Within HSE06 + SOC, Ge/Al0.5Ga0.5As0.6875P0.3125 on GaAs(110) (remark: this method failed a lab check: barrier for electrons) is found to have a conduction band discontinuity ΔE_c (positive if higher in Al0.5Ga0.5As0.6875P0.3125) of 0.222 eV. the junction between Al0.125Ga0.875N and AlN, pseudomorphic on GaN(0001) was studied in HSE06 + SOC, where its conduction band discontinuity ΔE_c (positive if higher in AlN) equals 1.21 eV, its theoretical energy gap of Al0.125Ga0.875N equals 3.47 eV and its theoretical energy gap of AlN equals 5.08 eV. Within HSE06 + SOC, In0.4375Ga0.5625As0.5Sb0.5/In0.1875Al0.8125As0.125Sb0.875 on InAs(001) is found to have a conduction band discontinuity ΔE_c (positive if higher in In0.1875Al0.8125As0.125Sb0.875) of 0.937 eV, a valence band discontinuity ΔE_v (positive if higher in In0.4375Ga0.5625As0.5Sb0.5) of 0.102 eV, a theoretical energy gap of In0.4375Ga0.5625As0.5Sb0.5 of 0.334 eV and a theoretical energy gap of In0.1875Al0.8125As0.125Sb0.875 of 1.37 eV. the junction between In0.875Ga0.125As and In0.875Al0.125P, pseudomorphic on In0.75Al0.25As(001) was studied in HSE06 + SOC, where its conduction band discontinuity ΔE_c (positive if higher in In0.875Al0.125P) equals 0.624 eV, its valence band discontinuity ΔE_v (positive if higher in In0.875Ga0.125As) equals 0.399 eV, its theoretical energy gap of In0.875Ga0.125As equals 0.353 eV and its theoretical energy gap of In0.875Al0.125P equals 1.38 eV. Within HSE06 + SOC, the junction between Si0.5Ge0.5 and Ge, pseudomorphic on Si0.5Ge0.5(001) is found to have a conduction band discontinuity ΔE_c (positive if higher in Ge) of 0.238 eV, a valence band discontinuity ΔE_v (positive if higher in Si0.5Ge0.5) of -0.525 eV, a theoretical energy gap of Si0.5Ge0.5 of 0.968 eV and a theoretical energy gap of Ge of 0.681 eV. GaAs0.5Sb0.5/In0.125Al0.875As on InP(001) was studied in HSE06 + SOC, where its conduction band discontinuity ΔE_c (positive if higher in In0.125Al0.875As) equals 0.199 eV, its valence band discontinuity ΔE_v (positive if higher in GaAs0.5Sb0.5) equals 0.739 eV, its theoretical energy gap of GaAs0.5Sb0.5 equals 0.741 eV and its theoretical energy gap of In0.125Al0.875As equals 1.68 eV. Within HSE06 + SOC, the junction between GaAs0.8125Sb0.1875 and MgS, pseudomorphic on GaAs(110) (remark: this method failed a lab check: barrier for electrons) is found to have a conduction band discontinuity ΔE_c (positive if higher in MgS) of 0.492 eV. the junction between β-Al0.5In0.25Ga1.25O3 and β-Al1.25In0.5Ga0.25O3, pseudomorphic on β-Ga2O3(010) was studied in a dielectric-dependent hybrid + SOC, where its conduction band discontinuity ΔE_c (positive if higher in β-Al1.25In0.5Ga0.25O3) equals 0.187 eV, its theoretical energy gap of β-Al0.5In0.25Ga1.25O3 equals 5.17 eV and its theoretical energy gap of β-Al1.25In0.5Ga0.25O3 equals 5.59 eV. the junction between In0.5625Al0.125Ga0.3125As and In0.5Al0.5As0.75P0.25, pseudomorphic on InP(001) was studied in HSE06 + SOC, where its conduction band discontinuity ΔE_c (positive if higher in In0.5Al0.5As0.75P0.25) equals 0.542 eV, its valence band discontinuity ΔE_v (positive if higher in In0.5625Al0.125Ga0.3125As) equals 0.276 eV, its theoretical energy gap of In0.5625Al0.125Ga0.3125As equals 0.771 eV and its theoretical energy gap of In0.5Al0.5As0.75P0.25 equals 1.59 eV. Within HSE06 + SOC, the junction between CdSe and MgSe, pseudomorphic on GaSb(001) is found to have a conduction band discontinuity ΔE_c (positive if higher in MgSe) of 1.27 eV, a valence band discontinuity ΔE_v (positive if higher in CdSe) of 0.703 eV, a theoretical energy gap of CdSe of 1.39 eV and a theoretical energy gap of MgSe of 3.36 eV. AlN/In0.0625Al0.9375N on GaN(0001) was studied in HSE06 + SOC, where its conduction band discontinuity ΔE_c (positive if higher in In0.0625Al0.9375N) equals -0.404 eV, its theoretical energy gap of AlN equals 5.08 eV and its theoretical energy gap of In0.0625Al0.9375N equals 4.72 eV. Within a dielectric-dependent hybrid + SOC, Ca0.5Pb0.5Zr0.75Sn0.25O3/SrSnO3 on BaSnO3(001) (remark: this method failed a lab check: barrier for electrons) is found to have a conduction band discontinuity ΔE_c (positive if higher in SrSnO3) of -1.91 eV. Within HSE06 + SOC, In0.125Ga0.875As/GaAs0.5625Sb0.4375 on GaAs(001) is found to have a conduction band discontinuity ΔE_c (positive if higher in GaAs0.5625Sb0.4375) of 0.299 eV, a valence band discontinuity ΔE_v (positive if higher in In0.125Ga0.875As) of -0.522 eV, a theoretical energy gap of In0.125Ga0.875As of 1.09 eV and a theoretical energy gap of GaAs0.5625Sb0.4375 of 0.866 eV. Within HSE06 + SOC, the junction between InAs and In0.125Al0.625Ga0.25As0.4375Sb0.5625, pseudomorphic on InP(001) is found to have a conduction band discontinuity ΔE_c (positive if higher in In0.125Al0.625Ga0.25As0.4375Sb0.5625) of 1.21 eV, a valence band discontinuity ΔE_v (positive if higher in InAs) of -0.118 eV, a theoretical energy gap of InAs of 0.319 eV and a theoretical energy gap of In0.125Al0.625Ga0.25As0.4375Sb0.5625 of 1.41 eV. the junction between β-In0.25Ga1.75O3 and β-Al1.5Ga0.5O3, pseudomorphic on β-Al1.25In0.25Ga0.5O3(010) was studied in a dielectric-dependent hybrid + SOC, where its conduction band discontinuity ΔE_c (positive if higher in β-Al1.5Ga0.5O3) equals 1.78 eV, its theoretical energy gap of β-In0.25Ga1.75O3 equals 4.89 eV and its theoretical energy gap of β-Al1.5Ga0.5O3 equals 6.80 eV. the junction between In0.75Al0.125Ga0.125As and In0.75Al0.25As0.125P0.875, pseudomorphic on In0.625Al0.375As(001) was studied in HSE06 + SOC, where its conduction band discontinuity ΔE_c (positive if higher in In0.75Al0.25As0.125P0.875) equals 0.554 eV, its valence band discontinuity ΔE_v (positive if higher in In0.75Al0.125Ga0.125As) equals 0.377 eV, its theoretical energy gap of In0.75Al0.125Ga0.125As equals 0.637 eV and its theoretical energy gap of In0.75Al0.25As0.125P0.875 equals 1.57 eV.